DFT results

## Li4V2MoWO8 [P-1]
TPSS results
remark: doubtful: it includes the strain energy of another functional's geometry
mixing enthalpy with respect to C2/m Li2VMoO4 and C2/m Li2VWO4: -1.882 meV/atom